Simulation summary

Crystal	Space group	Functional	Remark	E_surf [J/m^2]
Al₂Mg₄La (151)	Cmmm, no. 65	DFT-r2SCAN	-	0.96
WLiO₃ (01-15)	R3c, no. 161	DFT-r2SCAN	-	1.33
ordered TlZr₀.₁₂₅Ti₀.₈₇₅WO₅F (11-1)	Cm, no. 8	DFT-r2SCAN	-	0.60
Fe₄Ba₄O₁₁ (001)	Amm2, no. 38	DFT-r2SCAN	perhaps lowered by a distortion	0.78